First-principles data

formula & case & functional & remark & result \\
\hline
GaN(0001) carrying 3 Cl per 4 outermost Ga & one impact of a neutral 50 eV Ar atom, incident along the normal, on a line that passes 1.42 Å from Cl 1.8 Å above the top and 0.16 Å from Ga 0.1 Å below the top, slab at 0 K & RPBE molecular dynamics & not checked against measurements; one trajectory, not a mean & number of original slab bonds still broken between the remaining atoms after relaxation 8; number of bonds created between the surviving slab atoms after relaxation 5 \\
bare Cu(111) surface & one impact of a neutral 25 eV F atom, incident along the normal, on a line that passes 0.71 Å from Cu at the top and 1.90 Å from Cu at the top, slab at 0 K & r2SCAN molecular dynamics & not checked against measurements; one trajectory, not a mean & number of broken bonds remaining in the slab 0.00 \\